First-principles data

HSE06 hybrid DFT gives interstitial As in 4H-SiC (P63mc) (in the lowest form on its migration path) (remark: a rival form or path lies close; the supercell may bias an open shell's anisotropy; not checked against measurements) a lowest eigenvalue of the elastic dipole tensor in charge state +1, with the Fermi level at the VBM (positive for lattice expansion) of 33.2 eV, a middle of the three eigenvalues of the elastic dipole P, charge state q = +1, Fermi level pinned at the VBM, P > 0 for expansion of 33.7 eV and an elastic dipole tensor, max. principal value (q = +1, EF at VBM, > 0 for expansion) of 53.8 eV. DD-r2SCAN gives Na incorporated on the Ca sublattice in CaF₂ (Fm3̄m) (global-minimum configuration found for each charge state) (remark: the supercell may bias an open shell's anisotropy; not checked against measurements) a lowest principal elastic dipole moment at charge 0 (positive sign: defect expands the lattice) of -1.4 eV, an intermediate principal elastic dipole component, charge 0 (sign convention: positive = expansive) of 2.7 eV and a largest eigenvalue of the defect force-dipole tensor at charge 0 (positive when the defect expands the lattice) of 3.3 eV. r2SCAN meta-GGA gives an Al–vacancy defect pair (Al_Ga–V_Ga) in zinc blende GaAs (in the most stable geometry along its diffusion pathway) (remark: a rival form or path lies close; this method missed its lab check) a lowest eigenvalue of the elastic dipole tensor in charge state -3, with the Fermi level at the VBM (positive for lattice expansion) of -6.0 eV, a middle of the three eigenvalues of the elastic dipole P, charge state q = -3, Fermi level pinned at the VBM, P > 0 for expansion of -5.9 eV and an elastic dipole tensor, max. principal value (q = -3, EF at VBM, > 0 for expansion) of -5.8 eV. DD-r2SCAN gives a Ge–O defect pair (Ge_Ga–Oᵢ) in β-Ga₂O₃ (global-minimum configuration found for each charge state) (remark: the pair may not be bound; the supercell may bias an open shell's anisotropy; not checked against measurements) a lowest eigenvalue of the elastic dipole tensor in charge state +2, with the Fermi level at the VBM (positive for lattice expansion) of 6.9 eV, a middle of the three eigenvalues of the elastic dipole P, charge state q = +2, Fermi level pinned at the VBM, P > 0 for expansion of 10.5 eV and an elastic dipole tensor, max. principal value (q = +2, EF at VBM, > 0 for expansion) of 15.3 eV. r2SCAN meta-GGA gives an O–vacancy defect pair (O_N–V_N) in wurtzite GaN (P6₃mc) (in the most stable geometry along its diffusion pathway) (remark: the pair may not be bound; a rival form or path lies close; not checked against measurements) a lowest eigenvalue of the elastic dipole tensor in charge state +2, with the Fermi level at the VBM (positive for lattice expansion) of -3.5 eV, a middle of the three eigenvalues of the elastic dipole P, charge state q = +2, Fermi level pinned at the VBM, P > 0 for expansion of 1.8 eV and an elastic dipole tensor, max. principal value (q = +2, EF at VBM, > 0 for expansion) of 2.6 eV. GGA-PBEsol gives an interstitial H atom in C-type Sc₂O₃ (in the most stable geometry along its diffusion pathway) (remark: not checked against measurements) a lowest eigenvalue of the elastic dipole tensor in charge state +1, with the Fermi level at the VBM (positive for lattice expansion) of 0.6 eV, a middle of the three eigenvalues of the elastic dipole P, charge state q = +1, Fermi level pinned at the VBM, P > 0 for expansion of 2.6 eV and an elastic dipole tensor, max. principal value (q = +1, EF at VBM, > 0 for expansion) of 4.9 eV. DD-r2SCAN gives a B–Cr defect pair (B_Si–Crᵢ) in Si-I (global-minimum configuration found for each charge state) a lowest eigenvalue of the elastic dipole tensor in charge state +1, with the Fermi level at the VBM (positive for lattice expansion) of -8.1 eV, a middle of the three eigenvalues of the elastic dipole P, charge state q = +1, Fermi level pinned at the VBM, P > 0 for expansion of -4.7 eV and an elastic dipole tensor, max. principal value (q = +1, EF at VBM, > 0 for expansion) of -3.0 eV. RPBE gives substitutional P in fcc Ir (remark: the same calculation in PBEsol missed its lab check) a minimum principal component of the elastic dipole tensor (positive = expansive) of -0.7 eV, an intermediate principal elastic dipole component (sign convention: positive = expansive) of -0.7 eV and an elastic dipole tensor, max. principal value (> 0 for expansion) of 2.0 eV. GGA-PBEsol gives an interstitial O atom in MnP-type NiSi (in the most stable geometry along its diffusion pathway) (remark: a rival form or path lies close; not checked against measurements) a minimum principal component of the elastic dipole tensor (positive = expansive) of 9.5 eV, an intermediate principal elastic dipole component (sign convention: positive = expansive) of 11.5 eV and an elastic dipole tensor, max. principal value (> 0 for expansion) of 16.4 eV. HSEsol predicts that F on O's site next to N on O's site in monoclinic ZrO2 (P21/c) (in its lowest form at each charge) (remark: the supercell may bias an open shell's anisotropy; unreliable, as a carrier is only weakly bound; not checked against measurements) has a lowest eigenvalue of the elastic dipole tensor in charge state -1, with the Fermi level at the VBM (positive for lattice expansion) of 2.5 eV, a middle of the three eigenvalues of the elastic dipole P, charge state q = -1, Fermi level pinned at the VBM, P > 0 for expansion of 3.0 eV and an elastic dipole tensor, max. principal value (q = -1, EF at VBM, > 0 for expansion) of 10.1 eV. r2SCAN meta-GGA gives a C–Si defect pair (C_O–Si_Hf) in ferroelectric orthorhombic HfO₂ (global-minimum configuration found for each charge state) (remark: not checked against measurements) a lowest eigenvalue of the elastic dipole tensor in charge state +2, with the Fermi level at the VBM (positive for lattice expansion) of -14.4 eV, a middle of the three eigenvalues of the elastic dipole P, charge state q = +2, Fermi level pinned at the VBM, P > 0 for expansion of -4.8 eV and an elastic dipole tensor, max. principal value (q = +2, EF at VBM, > 0 for expansion) of 16.8 eV. DD-r2SCAN predicts that B on Ge's site next to Sb on Si's site in zinc-blende SiGe (F-43m) (an ordered alloy, in its lowest form at each charge) (remark: not checked against measurements) has a lowest principal elastic dipole moment at charge 0 (positive sign: defect expands the lattice) of -5.0 eV, an intermediate principal elastic dipole component, charge 0 (sign convention: positive = expansive) of -5.0 eV and a largest eigenvalue of the defect force-dipole tensor at charge 0 (positive when the defect expands the lattice) of -3.2 eV. HSE06 hybrid DFT gives a F–H defect pair (F_O–Hᵢ) in bixbyite Y₂O₃ (global-minimum configuration found for each charge state) (remark: the supercell may bias an open shell's anisotropy; not checked against measurements) a lowest eigenvalue of the elastic dipole tensor in charge state -1, with the Fermi level at the VBM (positive for lattice expansion) of 3.7 eV, a middle of the three eigenvalues of the elastic dipole P, charge state q = -1, Fermi level pinned at the VBM, P > 0 for expansion of 6.5 eV and an elastic dipole tensor, max. principal value (q = -1, EF at VBM, > 0 for expansion) of 7.4 eV. DD-r2SCAN predicts that Tc on In's site in bixbyite In2O3 (Ia-3) (in its lowest form at each charge) (remark: the supercell may bias an open shell's anisotropy; not checked against measurements) has a lowest eigenvalue of the elastic dipole tensor in charge state +3, with the Fermi level at the VBM (positive for lattice expansion) of -0.3 eV, a middle of the three eigenvalues of the elastic dipole P, charge state q = +3, Fermi level pinned at the VBM, P > 0 for expansion of 0.9 eV and an elastic dipole tensor, max. principal value (q = +3, EF at VBM, > 0 for expansion) of 2.3 eV. HSE06 hybrid DFT gives an interstitial H atom in theta-Al₂O₃ (C2/m) (global-minimum configuration found for each charge state) (remark: not checked against measurements) a lowest eigenvalue of the elastic dipole tensor in charge state -1, with the Fermi level at the VBM (positive for lattice expansion) of 2.1 eV, a middle of the three eigenvalues of the elastic dipole P, charge state q = -1, Fermi level pinned at the VBM, P > 0 for expansion of 6.6 eV and an elastic dipole tensor, max. principal value (q = -1, EF at VBM, > 0 for expansion) of 12.4 eV. r2SCAN meta-GGA gives an O self-interstitial in InGaZnO₄ (P2/m) (chemically ordered cations, lowest-energy relaxed structure in each charge state) (remark: the supercell may bias an open shell's anisotropy; not checked against measurements) a lowest eigenvalue of the elastic dipole tensor in charge state +1, with the Fermi level at the VBM (positive for lattice expansion) of 6.6 eV, a middle of the three eigenvalues of the elastic dipole P, charge state q = +1, Fermi level pinned at the VBM, P > 0 for expansion of 10.0 eV and an elastic dipole tensor, max. principal value (q = +1, EF at VBM, > 0 for expansion) of 22.7 eV. RPBE gives Sb incorporated on the Si sublattice in C54-TiSi₂ (remark: not checked against measurements) a minimum principal component of the elastic dipole tensor (positive = expansive) of 8.2 eV, an intermediate principal elastic dipole component (sign convention: positive = expansive) of 8.6 eV and an elastic dipole tensor, max. principal value (> 0 for expansion) of 9.5 eV. r2SCAN meta-GGA predicts that an interstitial H atom in zinc blende AlAs (F4̄3m) (global-minimum configuration found for each charge state) (remark: not checked against measurements) has a lowest eigenvalue of the elastic dipole tensor in charge state -1, with the Fermi level at the VBM (positive for lattice expansion) of -2.2 eV, a middle of the three eigenvalues of the elastic dipole P, charge state q = -1, Fermi level pinned at the VBM, P > 0 for expansion of 1.0 eV and an elastic dipole tensor, max. principal value (q = -1, EF at VBM, > 0 for expansion) of 2.0 eV. r2SCAN meta-GGA gives Mn incorporated on the B sublattice in zinc blende BN (global-minimum configuration found for each charge state) (remark: the spin is unsure; not checked against measurements) a lowest eigenvalue of the elastic dipole tensor in charge state +1, with the Fermi level at the VBM (positive for lattice expansion) of 19.5 eV, a middle of the three eigenvalues of the elastic dipole P, charge state q = +1, Fermi level pinned at the VBM, P > 0 for expansion of 19.5 eV and an elastic dipole tensor, max. principal value (q = +1, EF at VBM, > 0 for expansion) of 22.9 eV. RPBE predicts that the Mn–vacancy pair (Mn_Al–V_Al) in Al (Fm3̄m) (in the most stable geometry along its diffusion pathway) (remark: a rival form or path lies close; the same calculation in PBEsol missed its lab check) has a minimum principal component of the elastic dipole tensor (positive = expansive) of -6.2 eV, an intermediate principal elastic dipole component (sign convention: positive = expansive) of -6.2 eV and an elastic dipole tensor, max. principal value (> 0 for expansion) of -5.7 eV. HSE06 hybrid DFT predicts that a Si–H defect pair (Si_N–Hᵢ) in β-Si₃N₄ (P6₃/m) (global-minimum configuration found for each charge state) (remark: not checked against measurements) has a lowest principal elastic dipole moment at charge 0 (positive sign: defect expands the lattice) of 12.8 eV, an intermediate principal elastic dipole component, charge 0 (sign convention: positive = expansive) of 27.9 eV and a largest eigenvalue of the defect force-dipole tensor at charge 0 (positive when the defect expands the lattice) of 32.8 eV. r2SCAN meta-GGA gives a C–O defect pair (C_Si–Oᵢ) in α-quartz SiO₂ (global-minimum configuration found for each charge state) (remark: not checked against measurements) a lowest principal elastic dipole moment at charge 0 (positive sign: defect expands the lattice) of -8.4 eV, an intermediate principal elastic dipole component, charge 0 (sign convention: positive = expansive) of -5.0 eV and a largest eigenvalue of the defect force-dipole tensor at charge 0 (positive when the defect expands the lattice) of 10.2 eV. HSEsol predicts that a Zn–H defect pair (Zn_Al–Hᵢ) in w-AlN (global-minimum configuration found for each charge state) (remark: not checked against measurements) has a lowest eigenvalue of the elastic dipole tensor in charge state +1, with the Fermi level at the VBM (positive for lattice expansion) of 2.8 eV, a middle of the three eigenvalues of the elastic dipole P, charge state q = +1, Fermi level pinned at the VBM, P > 0 for expansion of 8.9 eV and an elastic dipole tensor, max. principal value (q = +1, EF at VBM, > 0 for expansion) of 20.1 eV. DD-r2SCAN gives Al on La's site next to a vacancy of O in hexagonal La2O3 (P-3m1) (in its lowest form at each charge) (remark: the supercell may bias an open shell's anisotropy; not checked against measurements) a lowest eigenvalue of the elastic dipole tensor in charge state +1, with the Fermi level at the VBM (positive for lattice expansion) of -11.7 eV, a middle of the three eigenvalues of the elastic dipole P, charge state q = +1, Fermi level pinned at the VBM, P > 0 for expansion of -7.8 eV and an elastic dipole tensor, max. principal value (q = +1, EF at VBM, > 0 for expansion) of 2.4 eV. GGA-PBEsol gives an interstitial Cl atom in diamond-cubic Ge (Fd3̄m) (in the most stable geometry along its diffusion pathway) (remark: a rival form or path lies close; the same calculation in r2SCAN missed its lab check) a lowest eigenvalue of the elastic dipole tensor in charge state +1, with the Fermi level at the VBM (positive for lattice expansion) of 5.4 eV, a middle of the three eigenvalues of the elastic dipole P, charge state q = +1, Fermi level pinned at the VBM, P > 0 for expansion of 6.6 eV and an elastic dipole tensor, max. principal value (q = +1, EF at VBM, > 0 for expansion) of 22.2 eV. r2SCAN meta-GGA gives the Re–vacancy pair (Re_Ru–V_Ru) in hcp Ru (in the most stable geometry along its diffusion pathway) (remark: a rival form or path lies close; the same calculation in PBEsol missed its lab check) a minimum principal component of the elastic dipole tensor (positive = expansive) of -6.6 eV, an intermediate principal elastic dipole component (sign convention: positive = expansive) of -6.3 eV and an elastic dipole tensor, max. principal value (> 0 for expansion) of -5.8 eV. HSE06 hybrid DFT predicts that an interstitial Li atom in zincite (ZnO) (in the most stable geometry along its diffusion pathway) (remark: a rival form or path lies close; not checked against measurements) has a lowest eigenvalue of the elastic dipole tensor in charge state +1, with the Fermi level at the VBM (positive for lattice expansion) of 4.8 eV, a middle of the three eigenvalues of the elastic dipole P, charge state q = +1, Fermi level pinned at the VBM, P > 0 for expansion of 5.8 eV and an elastic dipole tensor, max. principal value (q = +1, EF at VBM, > 0 for expansion) of 5.8 eV. r2SCAN meta-GGA gives interstitial H in zinc-blende GaP (F-43m) (in the lowest form on its migration path) (remark: not checked against measurements) a lowest eigenvalue of the elastic dipole tensor in charge state -1, with the Fermi level at the VBM (positive for lattice expansion) of -0.1 eV, a middle of the three eigenvalues of the elastic dipole P, charge state q = -1, Fermi level pinned at the VBM, P > 0 for expansion of 2.0 eV and an elastic dipole tensor, max. principal value (q = -1, EF at VBM, > 0 for expansion) of 2.0 eV. GGA-PBEsol predicts that an interstitial Ge atom in diamond (C) (in the most stable geometry along its diffusion pathway) (remark: the same calculation in r2SCAN missed its lab check) has a lowest principal elastic dipole moment at charge 0 (positive sign: defect expands the lattice) of 40.9 eV, an intermediate principal elastic dipole component, charge 0 (sign convention: positive = expansive) of 46.9 eV and a largest eigenvalue of the defect force-dipole tensor at charge 0 (positive when the defect expands the lattice) of 89.5 eV. DD-r2SCAN predicts that Tc incorporated on the Mg sublattice in rock salt MgO (global-minimum configuration found for each charge state) (remark: the supercell may bias an open shell's anisotropy; not checked against measurements) has a lowest principal elastic dipole moment at charge 0 (positive sign: defect expands the lattice) of 3.2 eV, an intermediate principal elastic dipole component, charge 0 (sign convention: positive = expansive) of 3.2 eV and a largest eigenvalue of the defect force-dipole tensor at charge 0 (positive when the defect expands the lattice) of 5.2 eV. DD-r2SCAN predicts that Ni incorporated on the Ge sublattice in rutile GeO₂ (global-minimum configuration found for each charge state) (remark: the supercell may bias an open shell's anisotropy; not checked against measurements) has a lowest eigenvalue of the elastic dipole tensor in charge state -2, with the Fermi level at the VBM (positive for lattice expansion) of 7.0 eV, a middle of the three eigenvalues of the elastic dipole P, charge state q = -2, Fermi level pinned at the VBM, P > 0 for expansion of 12.2 eV and an elastic dipole tensor, max. principal value (q = -2, EF at VBM, > 0 for expansion) of 14.8 eV. RPBE gives Ag on Ti's site next to a vacancy of Ti in α-Ti (P63/mmc) (in the lowest form on its migration path) (remark: a rival form or path lies close; the same calculation in PBEsol missed its lab check) a minimum principal component of the elastic dipole tensor (positive = expansive) of -5.2 eV, an intermediate principal elastic dipole component (sign convention: positive = expansive) of -4.6 eV and an elastic dipole tensor, max. principal value (> 0 for expansion) of -2.9 eV.